Simulation summary

When a defect pair of C incorporated on the Al sublattice and the O self-interstitial in sapphire (Al2O3) (charge 0, spin 1/2, about C1 symmetry, nucleus: O with 4 Al at 1.82 to 2.08 Å, 2.23 Å from the atom with the most spin) is calculated with HSE06 (remark: this charge is never the stable one), the isotropic ¹⁷O hyperfine constant A_iso is -24.2 MHz, the b(¹⁷O) in A∥ = a + 2b is -9.92 MHz, the ¹⁷O CQ is -2.10 MHz, the EFG asymmetry (Vxx − Vyy)/Vzz is 0.84, the Voronoi atomic spin population ρ is 0.054 electrons and the integrated s spin density inside the atomic PAW sphere is 0.003 electrons.
When Cu incorporated on the Ti sublattice in rutile (TiO2) (charge +2, spin 5/2, about C1 symmetry, nucleus: O with 1 Cu at 1.97 Å and 2 Ti at 2.13 to 2.16 Å, 1.97 Å from the atom with the most spin, mean of 3 alike) is calculated with DD-PBE0 on HSE06 geometries (remark: a lower, rearranged state exists), the isotropic ¹⁷O hyperfine constant A_iso is -16.0 MHz, the b(¹⁷O) in A∥ = a + 2b is -22.1 MHz, the ¹⁷O CQ is -11.9 MHz and the Voronoi atomic spin population ρ is 0.973 electrons.